Simulation summary

Calculations on Cu2ZrP2 [P-3m1] (-0.8% biaxial strain in the (0001) plane) with DFT (PBEsol) yield a DOS within ~0.2 eV of EF of 0.148 states/eV per atom, a strain energy of 1.853 meV atom⁻¹ and a mean in-plane stress (negative in compression) of -2.269 GPa.
Calculations on SnMn3 [P6_3/mmc] (spin-polarized, FM) with revTPSS (remark: doubtful) yield a DOS within ~0.2 eV of EF of 0.728 states/eV per atom and a spin polarization P close to the Fermi level of -7.44 %.
With BLYP, we obtain for CrY2CaO6 [R-3] (ε_biax = -2% in the (0001) plane) a DOS within ~0.2 eV of EF of 0.563 states/eV per atom, a spin polarization P close to the Fermi level of 100 % and a largest atomic spin magnetic moment of 1.867 μB.
Calculations on B2 MgAg with DFT (PBE) yield a DOS within ~0.2 eV of EF of 0.294 states/eV per atom, a Fermi velocity averaged over the Fermi surface of 12.78 10⁵ m/s, a Hill shear modulus of 27.72 GPa, an aggregate Young's modulus Y (VRH) of 72.72 GPa, a c11 of 79.75 GPa and a c12 of 56.58 GPa. As measured, it has a C11 of 85 GPa and a C12 of 56.35 GPa (beta', single crystal, 300 K).
With LAK, we obtain for Zr3TaSi2Ge2 [Pm] a DOS within ~0.2 eV of EF of 0.407 states/eV per atom.
With optB88-vdW, we obtain for ordered FeSe0.25Te0.75 [P4mm] a DOS within ~0.2 eV of EF of 0.711 states/eV per atom, a spin polarization P close to the Fermi level of 16.06 % and a largest atomic spin magnetic moment of 2.085 μB.
With r2SCAN meta-GGA, we obtain for SnInAu3Ni3 [Pmm2] a DOS within ~0.2 eV of EF of 0.735 states/eV per atom, a spin polarization P close to the Fermi level of -39.95 % and a largest atomic spin magnetic moment of 0.610 μB.
With r2SCAN meta-GGA, we obtain for Al3Ag [P4/mmm] (ε_biax = -3% in the (001) plane) (remark: doubtful) a DOS within ~0.2 eV of EF of 0.319 states/eV per atom and a Fermi velocity averaged over the Fermi surface of 10.01 10⁵ m/s.
Calculations on ordered W0.5Mo0.5N [P6_3/mmc] (+2% uniaxial strain parallel to [1-100]) with SCAN yield a DOS within ~0.2 eV of EF of 0.330 states/eV per atom.
Calculations on SnVS4 [C2/m] (uniaxial [001] strain of +2.4%, laterally clamped) with DFT-LDA yield a DOS within ~0.2 eV of EF of 0.581 states/eV per atom, a largest atomic spin magnetic moment of 0.000 μB, a spin polarization P close to the Fermi level of 24.78 %, a strain energy of 5.189 meV atom⁻¹ and an applied uniaxial stress (σ > 0 for tension) of 3.599 GPa.
With SCAN, we obtain for LiMg7 [P-6m2] (ε_biax = -0.5% in the (0001) plane) a DOS within ~0.2 eV of EF of 0.355 states/eV per atom.
Calculations on SnGe [Fmmm] (+0.75% shear strain between [010] and [100]) with MS2 yield a DOS within ~0.2 eV of EF of 0.362 states/eV per atom, a strain energy of 0.128 meV atom⁻¹ and a shear stress τ of 0.246 GPa.
With PBE+SOC, we obtain for Nb4HfN5 [Immm] a DOS within ~0.2 eV of EF of 0.345 states/eV per atom.
With MS2, we obtain for Ta4HfC5 [C2/m] (-2.4% uniaxial strain parallel to [010]) a DOS within ~0.2 eV of EF of 0.259 states/eV per atom.
Calculations on HfTaC2 [P4/mmm] with revPBE yield a DOS within ~0.2 eV of EF of 0.270 states/eV per atom and a Fermi velocity averaged over the Fermi surface of 8.030 10⁵ m/s.
Calculations on ZrTiSi2 [Pmc21] with vdW-DF-cx yield a DOS within ~0.2 eV of EF of 0.303 states/eV per atom.
Calculations on AgW [Pm-3m] with r2SCAN+rVV10 yield a DOS within ~0.2 eV of EF of 1.170 states/eV per atom and a Fermi velocity averaged over the Fermi surface of 3.888 10⁵ m/s.
Calculations on D022 Al3Nb (strained +2.25% in shear between [110] and [001]) with DFT (PBE) yield a DOS within ~0.2 eV of EF of 0.135 states/eV per atom, a strain energy of 2.597 meV atom⁻¹ and a shear stress τ of 2.310 GPa.
With PBE+D3(BJ), we obtain for YLaC2I2 [Cm] (ε_biax = +1.2% in the (001) plane) a DOS within ~0.2 eV of EF of 0.298 states/eV per atom, a strain energy of 1.395 meV atom⁻¹ and a mean in-plane stress (negative in compression) of 0.927 GPa.
With DFT (PBEsol), we obtain for Au5Ba [P6/mmm] (+1.5% uniaxial strain parallel to [1-100]) (remark: doubtful: the k-mesh, or the interpolation on it, may be too coarse) a DOS within ~0.2 eV of EF of 0.440 states/eV per atom.
With rev-vdW-DF2, we obtain for CuMg2GeO4 [Cm] (-0.75% uniaxial strain parallel to [001]) a DOS within ~0.2 eV of EF of 0.317 states/eV per atom, a strain energy of 0.245 meV atom⁻¹ and an applied uniaxial stress (σ > 0 for tension) of -0.814 GPa.
Calculations on Cd2Y [P6/mmm] (ε_biax = +3% in the (11-20) plane) with DFT (PBE) yield a DOS within ~0.2 eV of EF of 0.771 states/eV per atom, a Fermi velocity averaged over the Fermi surface of 5.033 10⁵ m/s, a strain energy of 13.70 meV atom⁻¹ and a mean in-plane stress (negative in compression) of 2.943 GPa.
With PBE+D3(BJ), we obtain for Sb2OTe2 [P4/nmm] (remark: doubtful) a DOS within ~0.2 eV of EF of 0.062 states/eV per atom.
With PBE+D3(BJ), we obtain for AsNbS4 [P-6m2] a DOS within ~0.2 eV of EF of 0.669 states/eV per atom.